When an O atom (bonded to 1 In and 3 Zn; 3.34 Å from the defect) at an O vacancy with one H 3.8 Å away (charge -1; as H on metal; the missing O was bonded to 3 In and 1 Zn; the metals nearest to the vacant site are Zn at 1.8 Å, In at 1.8 Å, In at 2.2 Å, Zn at 2.9 Å and In at 3.2 Å) in amorphous In-Zn oxide (In:Zn = 2:1) is calculated with r²SCAN (remark: not checked against measurements; a learned potential made the glass; it may ionize in a larger cell; metals trap two of the electrons, and in HSE06 such forms are almost never as stable as charge +1; without the cell's charged background, about 0.2 eV higher per unit of positive charge; with the core hole its sign may differ), the initial-state oxygen 1s core-electron binding energy minus its mean value in the film without defects is 0.26 eV and the O 1s BE shift (initial state only, same atom, defective minus pristine) is 0.02 eV. When an In atom (bonded to 6 O; to 5 O without the defect; 3.41 Å from the defect) at an O vacancy (charge 0; the missing O was bonded to 3 Ga; nearest metals Ga at 1.5 Å, Ga at 1.6 Å, Ga at 2.6 Å, In at 3.1 Å and Ga at 3.4 Å) in amorphous In-Ga oxide (In:Ga = 1:2) is calculated with LAK on r2SCAN geometries (remark: such values missed their lab check, which had only other elements; a learned potential made the glass), the nuclear quadrupole interaction constant C_Q(¹¹⁵In) is -166 MHz. We ran PBEsol on r2SCAN geometries on vacancy-assisted palladium migration in tantalum carbide [No. 225] (substitutional on the C site, paired with V_C) (remark: not checked against measurements) and found that its vacancy–solute binding energy, positive for attraction is 0.12 eV. We ran BEEF-vdW on rescaled rev-vdW-DF2 geometries on Zr in place of one Mo atom 4.0 Å below the stepped Mo(321) surface (remark: the same calculation in rev-vdW-DF2 missed its lab check on pure metals) and found that its energy to replace one molybdenum atom with zirconium using the elemental solids as reservoirs is -0.19 eV. We ran LC-ωPBE-D3(BJ)/SMD//B3LYP-D4 on the cleavage of the W–O bond by aqueous Cl⁻ in the WO2(OH)-OWO2OH cluster model of WO3 (3 additional explicit water molecules, 1 M etchant, alternative to the lowest pathway found, incoming group binds to the metal first) (remark: this method missed its lab check; the metal has fewer neighbors than in many solids, so may react far more easily than its film; the metal may hold too few waters; ωB97M-V's barriers on metals are below measured ones; forms with a further bridge, which can be much lower, were left out) and found that its maximum Gibbs energy rise from the reactants or any minimum to a later transition state at 25 °C is 47.0 kJ mol⁻¹. We ran r²SCAN on the (Si(Hf) + Nb(Hf)) complex in m-hafnium oxide (spin-polarized, total moment 2 μB at charge state -1 and 1 μB at charge state -2, not the lowest-energy structure but a metastable one at charge state -2) (remark: from an extrapolated curve; such barriers missed their lab check, and real ones can be far lower) and found that its classical electron capture barrier at charge -1 from the configuration coordinate diagram is 0.15 eV and its Marcus barrier height for electron trapping at the defect with charge -1 is 0.16 eV. When a C atom (bonded to 3 C and Ru) of intact adsorbed (2,4-dimethylpentadienyl)(ethylcyclopentadienyl)ruthenium on bare W(110) surface (coverage = 0.88/nm2) is calculated with r2SCAN on r2SCAN+rVV10 geometries (remark: partly dissociated, with a bond stretched by over 18%), the Bader effective charge of carbon in the ground state is -0.15 e. We ran GGA-PBEsol on titanium aluminide [No. 123] (L1₀ lattice, pulled along [100], remaining stresses relaxed) (remark: past the first instability in r2SCAN) and found that its true stress at 15% elongation is 17.1 GPa, its true stress at 16.2% elongation is 17.7 GPa, its true stress at 17.5% elongation is 18.0 GPa and its true stress at 18.1% elongation is 17.8 GPa. When a Ru(Zr) center in baddeleyite (zirconia) (charge 0, spin 1, about C1 symmetry, nucleus: O with 1 Ru at 2.02 Å and 2 Zr at 2.12 to 2.18 Å, 2.02 Å from the atom with the most spin) is calculated with PBEsol on HSE06 geometries, the ¹⁷O isotropic hyperfine coupling constant is -0.79 MHz, the axial component of the ¹⁷O hyperfine tensor, (A∥ − A_iso)/2 is -6.04 MHz, the ¹⁷O NQCC is -4.45 MHz and the net unpaired spin inside the atomic Voronoi polyhedron is 0.077 electrons. When the product complex of the gas-phase protolysis ReF6 + H2O2 → Re(OOH)F5 + HF (doublet) is calculated with PBE0-D3(BJ)//ωB97X-D3(BJ) (remark: not checked against measurements; strong spin-orbit coupling is left out), the ΔH_298 with respect to the isolated reactants is -65.9 kJ mol⁻¹. We ran r²SCAN on the (O(N) + Li(Ga)) complex in gallium nitride (total magnetic moment 2 μB for q = +1 and 1 μB for q = 0) (remark: one charge would lose its carrier to a band; such energies were too low in their lab check) and found that its Eem^vert (e⁻ capture, initial q = +1) is 2.20 eV and its vertical hole photoionization energy of the defect in charge state +1 is 0.17 eV. When the (H(i) + S(C)) complex in diamond (carbon) (total magnetic moment 1 μB for q = 0 and 0 μB for q = -1) is calculated with HISS (remark: such values missed their lab check), the full width at half maximum of the emission band at 0 K for hole capture at charge -1 is 0.40 eV. When the gas-phase protolysis Pt(MeCp)(CH3)(NH2)2 + NH3 → Pt(MeCp)(NH2)3 + CH4 is calculated with ωB97M-V//ωB97X-D3(BJ), the transmission coefficient κ (Eckart tunneling, highest TS, 100 °C) is 9.4, the transmission coefficient κ (Eckart tunneling, highest TS, 200 °C) is 3.2, the transmission coefficient κ (Eckart tunneling, highest TS, 300 °C) is 2.1 and the transmission coefficient κ (Eckart tunneling, highest TS, 400 °C) is 1.7. We ran r²SCAN on Ga-doped InAs (F-43m, 2.8×10²⁰ cm⁻³, 1.56% of In sites substituted) (ordered array of neutral impurities with -43m local symmetry, at the pure host's r2SCAN+rVV10 lattice parameters) (remark: not checked against measurements) and found that its mean nearest-neighbour distance of gallium is 2.492 Å, its Ga off-center displacement is 0.00 Å and its mean undoped-host bond length at the substitution site is 2.634 Å. We ran LDA on r2SCAN+rVV10 geometries on the 6-cation-layer free-standing (001) slab of C2/m θ-Al2O3 (Miller-indexed on a 11.8 × 2.9 × 5.6 Å cell, 2×1 surface supercell, 1 × (1 O → 2 F) on each face per 34 Å² cell) (remark: not checked against measurements) and found that its energy of the exchange reaction between the bare film and HF, evolving H2O, per O replaced by 2 F (negative if exothermic) is -2.820 eV. When a surface O atom (bonded to Si, and to Hf of the adsorbate; accepting an H bond from N; 0.3 Å below the adsorbate-free surface's top heavy atom) beside intact adsorbed HfI4 on a-Si2N2O terminated by NH2 (1.7 nm⁻²), OH (3.4 nm⁻²) and NH (3.4 nm⁻²) (coverage = 0.85/nm2) is calculated with r2SCAN on r2SCAN+rVV10 geometries (remark: one small patch, and a learned potential made the glass; the surface is metastable, as it has a lower form; a bond of the surface opens), the Bader effective charge of oxygen in the ground state is -1.50 e and the Bader atomic charge q(O) in the core-hole final state, hole charge counted is -0.88 e.